Computed values

1. V2Co3 [P21/m]: HISS computed energy gap 0.0 eV
2. MgCd₃Zn₂Te₅S [Cm]: PET-OMat-S (machine-learned potential) atomic volume 32 Å3/atom
3. CdZn₂S₂Te [Imm2]: optPBE-vdW (remark: doubtful: it includes the strain energy of another functional's geometry) formation energy -0.7 eV/atom
4. InGa₅Sb₃BiAs₂ [Pm]: r2SCAN alloy formation enthalpy from the Pmm2 parent compounds InGa₅Sb₃As₃ and InGa₅Sb₃Bi₃ 6.762 meV atom⁻¹
5. Ru₃PtNi₃Ge₄ [P3m1], neutral vacant Ge site (8-fold site), relative to the pure elements, supercell of 33 atoms: r2SCAN E_form 2.9 eV
6. ZrTeSe₄ [P2/m], Hf atom occupying a Zr lattice site, site fraction 1/4: r2SCAN+rVV10 median optical transition energy E_med 2.742 eV
7. SrBi₂HfS₆ [R3]: SCAN computed energy gap 1.9 eV
8. Sc₃Ru₂Co [P4/mmm], (110) facet, thickness t = 8.9 Å: r2SCAN+rVV10 (remark: doubtful: it includes the strain energy of another functional's geometry) surface energy 2.3 J m-2